rhombohedral BaTiO3 (R3m), P on Ti's site by r2SCAN meta-GGA -> Q_Bader(P), q = +1 3.85 e
GeAsSe (Pnna), phosphorus interstitial by r2SCAN+rVV10 (remark: the guest may have taken a host atom's site) -> Q_Bader(P), q = +1 -0.45 e